Computed values

According to DFT-PBE, the (110) facet of HfNbCN in P4/mmm (4.5 Å thick layer) has a work function of 2.9 eV.
At the DFT-PBE level, the (111) facet of α-tantalum (3.8 Å thick layer) shows a work function of 4.1 eV. Experiment gives it a work function of 4 eV (single crystal, (111) face, linear temperature fit extrapolated to 0 K, thermionic emission).
At the DFT-PBEsol level, the (001) surface of Rh in Fm-3m (15.2 Å film) shows a work function of 5.2 eV. In the lab, Rh (fcc, Fm-3m) shows a work function of 4.75 eV (polycrystal).
At the DFT-PBEsol level, the (110) facet of Fe2CoNi in P4/mmm (8.1 Å thick layer) shows a work function of 4.9 eV.
At the DFT-r2SCAN level, an ultrathin sheet of TiCrS4 in P2/m (thickness 1 layer) shows a work function of 6.3 eV.
According to DFT-PBEsol, the (11-20) facet of Na2MnN2 in P-3m1 (8.9 Å thick layer) has a work function of 2.0 eV.
At the DFT-PBEsol level, the (11-20) facet of Ta2AsP in P-6m2 (8.3 Å thick layer) shows a work function of 4.3 eV.
At the DFT-r2SCAN level, the (110) facet of PdSn4 in Ccce (11.2 Å thick layer) shows a work function of 4.2 eV.
At the DFT (LDA) level, the (001) facet of LaTiGe2 in Cmcm (8.3 Å thick layer) shows a work function of 3.5 eV.
At the DFT (LDA) level, a (100)-oriented film of HfWNi4 (t_film ≈ 8 Å, surface ∥ parent {001}_tet) shows a work function of 4.6 eV.
At the DFT-PBEsol level, the (100) facet of Ni2GaSb in Pmn21 (5.5 Å thick layer) shows a work function of 4.7 eV.
According to DFT-r2SCAN, the (100) surface of TiMo in Cmmm (6.3 Å film) has a work function of 3.6 eV.
According to DFT-PBE, the (001) facet of CoNi2Si6 in Immm (17.0 Å thick layer) has a work function of 4.8 eV.
According to DFT (LDA), the (11-20) facet of Ag5In3 in P-3m1 (7.8 Å thick layer) has a work function of 4.2 eV.
At the r2SCAN+rVV10 level, an ultrathin sheet of WSTe in Pm (N = 2 layers) (remark: doubtful) shows a work function of 4.1 eV.
At the DFT-PBEsol level, the (001) facet of CoPdSi2 in P21 (13.8 Å thick layer) shows a work function of 4.9 eV.
At the DFT-r2SCAN level, the (11-20) facet of Cr2SbTe in P-6m2 (6.0 Å thick layer) shows a work function of 4.5 eV.
According to WC, an indium-on-platinum substitution in a sheet of platinum diselenide (25% In substitution) has a work function of 5.5 eV.
At the AM05 level, the (100) facet of PtPdGe2 in Pmn21 (7.3 Å thick layer) shows a work function of 4.5 eV.
According to RPBE, the (010) surface of PtPdGeSi in P21/m (7.2 Å film) has a work function of 4.5 eV.
According to DFT-PBEsol, the (110) facet of MnFePtNi in P4mm (9.5 Å thick layer) has a work function of 4.8 eV.
According to DFT-PBE, the (10-10) facet of dihafnium sulfide in P63/mmc (11.7 Å thick layer) has a work function of 3.9 eV.
According to DFT-PBE, the (010) facet of TaNbP2 in Pc (4.7 Å thick layer) has a work function of 4.8 eV.
According to DFT-PBEsol, the (010) surface of beta-AuSe in C2/m (3.7 Å film) has a work function of 4.4 eV.